## ordered Zr₀.₂Ti₀.₈N [I4/m, No. 87]
DFT-r2SCAN results
remark: without LO-TO splitting
top zone-centre optical mode: 624 cm⁻¹

## Mg₂Sn₂As₃ [R3m, No. 160]
DFT-PBE results
remark: without LO-TO splitting
top zone-centre optical mode: 217 cm⁻¹

## Ca2Si2As3Br3 [Cm]
PET-OMAD-S (machine-learned potential) results
remark: without LO-TO splitting
top zone-centre optical mode: 402 cm⁻¹

## ordered Hf₀.₅Ti₀.₅Si₂ [Amm2, No. 38]
SevenNet-l3i5 (machine-learned potential) results
remark: without LO-TO splitting
top zone-centre optical mode: 397 cm⁻¹

## ordered Mg₀.₂₅Cd₀.₇₅S₀.₅Te₀.₅ [R3m, No. 160]
PET-OMAD-S (machine-learned potential) results
remark: without LO-TO splitting
top zone-centre optical mode: 356 cm⁻¹

## ordered Hg₀.₄Zn₀.₆S₀.₈Se₀.₂ [R3m, No. 160]
DFT-PBEsol results
remark: without LO-TO splitting
top zone-centre optical mode: 333 cm⁻¹

## MgIn2Sb [Cm]
SevenNet-0 (machine-learned potential) results
remark: without LO-TO splitting
top zone-centre optical mode: 185 cm⁻¹

## TiSiO4 [Cmmm]
DFT-PBEsol results
remark: without LO-TO splitting
top zone-centre optical mode: 849 cm⁻¹

## InSbSeTe₂ [R3m, No. 160]
MACE-MPA-0+D3(BJ) (machine-learned potential) results
remark: without LO-TO splitting
top zone-centre optical mode: 182 cm⁻¹

## Mn2Fe2Co [C2/m]
MEAM (force field) results
remark: without LO-TO splitting
top zone-centre optical mode: 275 cm⁻¹

## PtPdGeSi [Pmc2₁, No. 26]
DFT-PBE results
remark: without LO-TO splitting
top zone-centre optical mode: 358 cm⁻¹

## Co₃Pd [Imm2, No. 44]
MACE-MPA-0 (machine-learned potential) results
remark: without LO-TO splitting
top zone-centre optical mode: 245 cm⁻¹

## MgScGaO4 [R3m]
SevenNet-0 (machine-learned potential) results
remark: without LO-TO splitting
top zone-centre optical mode: 642 cm⁻¹

## WMoGeSi3 [Amm2]
PET-MAD-S 1.6 (machine-learned potential) results
remark: without LO-TO splitting
top zone-centre optical mode: 412 cm⁻¹

## ordered Mg₀.₅Cd₀.₂₅Zn₀.₂₅O [Amm2, No. 38]
DFT-r2SCAN results
remark: without LO-TO splitting
top zone-centre optical mode: 604 cm⁻¹

## ordered KCl₀.₆Br₀.₄ [Immm, No. 71]
PET-OMat-S (machine-learned potential) results
remark: without LO-TO splitting
top zone-centre optical mode: 158 cm⁻¹

## ordered Cd₀.₅Hg₀.₅S₀.₅Te₀.₅ [P3m1, No. 156]
SevenNet-l3i5 (machine-learned potential) results
remark: without LO-TO splitting
top zone-centre optical mode: 239 cm⁻¹

## Ag₂InSn [P2₁/m, No. 11]
PET-OMat-S (machine-learned potential) results
remark: doubtful: it relaxed to a cell whose proportions differ from the given one's by over 8%; without LO-TO splitting
top zone-centre optical mode: 127 cm⁻¹

## ordered Hf₀.₅Ti₀.₅C [P4/mmm, No. 123]
PET-MAD-S 1.6 (machine-learned potential) results
remark: without LO-TO splitting
top zone-centre optical mode: 640 cm⁻¹

## ordered In₀.₂Al₀.₈Sb [Imm2, No. 44]
DFT-PBE results
remark: without LO-TO splitting
top zone-centre optical mode: 307 cm⁻¹

## ordered In₀.₅Ga₀.₅Se₀.₅Te₀.₅ [R3m, No. 160]
PBE+D3(BJ) results
remark: without LO-TO splitting
top zone-centre optical mode: 251 cm⁻¹

## In₂GaPAs₂ [P3m1, No. 156]
PET-OMat-S (machine-learned potential) results
remark: without LO-TO splitting
top zone-centre optical mode: 304 cm⁻¹

## Ti₂HfCN₂ [Imm2, No. 44]
PET-OMat-S (machine-learned potential) results
remark: without LO-TO splitting
top zone-centre optical mode: 656 cm⁻¹

## Hf2S3Se [Cm]
MACE-MPA-0+D3(BJ) (machine-learned potential) results
remark: without LO-TO splitting
top zone-centre optical mode: 323 cm⁻¹